Relaxed structures from a DFT study of the recoil ejection of ZrBr2 from the surface of initially bare monoclinic ZrO2(-111), then modified (O replaced by 2 Br: 5.3 per nm²)

They can include metastable forms, forms that only their symmetry keeps from distorting, and reference structures, such as a clean host or a free molecule. Many lattices were held, and may come from another functional. Learned potentials proposed many of the starting structures, and made any amorphous part.

A slab (14 Br, 65 O and 36 Zr atoms), relaxed in r2SCAN with the first 36 atoms held:
115
Lattice="11.9703 0 0 -4.9808 11.1149 0 0 0 26.6" pbc="T T F"
O 8.003 3.232 2
O 2.352 6.937 2
O -3.298 10.642 2
O 10.682 0.442 2.446
O 5.031 4.147 2.446
O -0.619 7.852 2.446
O 4.436 0.532 2.537
O -1.214 4.237 2.537
O 5.106 7.942 2.537
O 8.232 0.659 2.926
Zr 9.528 2.347 2.899
O 2.582 4.364 2.926
Zr 3.877 6.052 2.899
O -3.069 8.069 2.926
Zr -1.773 9.757 2.899
O 1.8 2.027 3.142
O 8.12 5.732 3.142
O 2.47 9.437 3.142
Zr 3.832 2.599 3.155
Zr -1.819 6.304 3.155
Zr 4.501 10.009 3.155
Zr 6.307 0.128 3.431
Zr 0.589 0.353 3.428
Zr 0.657 3.833 3.431
Zr 6.909 4.058 3.428
Zr 6.976 7.538 3.431
Zr 1.258 7.763 3.428
O 5.876 2.143 3.948
O 0.226 5.848 3.948
O 6.546 9.553 3.948
O -0.562 2.257 4.149
O 5.758 5.962 4.149
O 0.108 9.667 4.149
O 8.593 3.098 4.498
O 2.943 6.803 4.498
O -2.708 10.508 4.498
O -1.886 6.707 5.138
O 4.416 10.283 5.14
O 3.82 2.99 5.2
O 6.698 0.172 5.484
O 1.009 3.956 5.532
O 7.337 7.578 5.516
O 0.913 7.742 5.693
O 0.252 0.332 5.75
O 6.573 4.002 5.76
Zr 5.587 2.009 6.009
Zr -0.173 5.818 6.082
Zr 6.261 9.475 6.079
O 4.25 0.493 6.171
O -1.429 4.173 6.244
Zr 0.387 9.685 6.249
Zr -0.298 2.317 6.318
Zr 6.039 6.001 6.33
O 4.948 7.87 6.382
Zr 8.595 3.563 6.511
Zr 2.946 7.318 6.526
Zr -2.716 11.003 6.54
O 9.734 1.732 6.556
O 4.084 5.444 6.595
O -1.515 9.163 6.652
Zr 8.501 0.087 6.751
Zr 2.714 3.942 6.758
Zr -2.85 7.585 6.81
O 1.824 1.959 7.014
O 8.1 5.619 7.105
O 2.361 9.282 7.177
O -3.973 9.366 7.219
O 7.342 1.852 7.252
O 1.634 5.781 7.259
O 5.315 10.448 7.634
O -1.178 6.597 7.676
O -0.297 2.729 8.385
Br 4.933 3.021 8.436
O 6.072 6.309 8.518
O 2.274 0.015 8.649
O 8.578 3.627 8.659
O 2.243 3.885 8.788
O 3.321 7.3 8.75
O 3.207 11.06 8.826
O -3.172 7.49 8.931
Br 0.161 10.708 8.861
O 0.759 7.666 9.127
Zr 1.523 1.928 9.177
Zr 7.921 5.531 9.258
Zr 7.718 1.86 9.435
Zr 1.899 5.818 9.474
Zr 2.195 9.14 9.491
O 6.469 8.983 9.594
Zr 5.233 10.759 9.686
Zr -1.133 7.032 9.779
Zr -3.555 9.62 9.768
Zr 5.14 7.454 9.889
O 0.191 0.349 9.966
O 9.642 1.687 9.985
O 0.1 5.264 10.011
Zr -1.221 3.535 10.128
O -2.305 5.349 10.207
O 4.086 9.16 10.263
O -1.843 8.763 10.681
O 0.499 2.671 10.851
Br 3.985 5.274 11.128
Br 6.995 3.671 11.22
Br 3.193 1.636 11.299
Br 6.995 0.243 11.504
Br 7.096 6.915 11.674
Br 1.856 7.757 11.79
O -3.559 10.248 11.797
Zr 0.518 1.062 12.141
Br 5.428 10.626 12.559
Br 10.366 3.035 12.758
Br -1.268 6.646 12.801
Zr -2.223 9.074 12.782
Br -0.412 10.339 13.903
Br 1.33 1.434 14.48
Br -3.76 8.555 14.714
